First-principles data

Compound	Symmetry	Case	Method	Remark	Surface formation energy [J/m2]
Be3SiS5	P6_3mc	(11-20) surface plane	r2SCAN	perhaps lowered by a distortion	0.2
Ni3Ga2As	Pmn2_1	(1 0 0) surface plane, non-spin-polarized	r2SCAN	-	1.5